DFT results

At the r²SCAN+rVV10 level, La$_4$Sb$_2$AsP [P2/m] shows a wavelength (dip in reflectance) of 560 nm and a reflectance (dip in reflectance) of 31 %.

At the DFT (r2SCAN) level, Mg$_2$PdPt [Fm-3m] shows a states at Fermi level with spin-orbit coupling of 0.33 per eV per atom.

At the hybrid DFT (HSE06) level, Sr$_2$MnMoO$_6$ [I4/m] shows a computed band gap of 1.46 eV.

At the DFT (r2SCAN) level, VNiSi [Pnma] (remark: With all its spins parallel, the crystal lies 40 meV per spin above this order in r2SCAN, which is far less than in the model. So its spins don't follow the model, and none of these values can be relied on) shows a mean spins with what they induce (V) of 1.58 μB.

According to DFT (r2SCAN), Zr$_5$Ni$_2$Rh [I4/mcm] has a field gradient Vzz (Ni) of 5.50 ×10²¹ V/m², a field gradient's asymmetry (Ni) of 0.40, a quadrupole coupling size (Ni) of 21.5 MHz, a highest NQR line (Ni) of 11.0 MHz, a field gradient Vzz (Rh) of -4.80 ×10²¹ V/m² and a field gradient's asymmetry (Rh) of 0.00.

According to DFT (r2SCAN), Sc$_3$Zr$_2$ [C2/c] has a shear modulus of 39.2 GPa, a Young's modulus of 99.3 GPa, a Poisson ratio of 0.27, a density of 4.39 g/cm³, a hydrostatic bulk modulus of 70.7 GPa and a universal anisotropy index of 0.03.

At the DFT (r2SCAN) level, Nb2Rh3In [P4/mmm] shows an elastic constant (C11) of 315 GPa, an elastic constant (C12) of 143 GPa, an elastic constant (C13) of 165 GPa, an elastic constant (C33) of 307 GPa, an elastic constant (C44) of 100 GPa and an elastic constant (C66) of 52.8 GPa.

According to DFT (r2SCAN), AgOs(PO$_4$)$_2$ [C2/m] has an energy above hull of 26 meV/atom, a cohesive energy of 5.05 eV/atom, a density of 5.04 g/cm³ and a formation energy with spin-orbit coupling of -1.678 eV/atom.